DFT results

compound	space group	system	functional	remark	harmonic mean of the directional hole effective masses [mₑ]
monoclinic Cd3S2Se	Cm	(100) in-plane biaxial strain of -2.25%	TPSS	-	0.330
cubic Na2TaNbO6	Fm-3m	uniaxial ε_[110] = +2%, ε⊥ = 0	r2SCAN	doubtful	1.621